formula	case	theory	remark	mean reaction energy between zero coverage and this coverage [eV]
diamond(111), with one H on each top C atom, after adsorbing 2.3 O per nm²	reaction O(g) → O(surface), lateral cell area of 0.88 nm²	rev-vdW-DF2//r²SCAN+rVV10	r2SCAN+rVV10 missed its lab check on metals	-4.77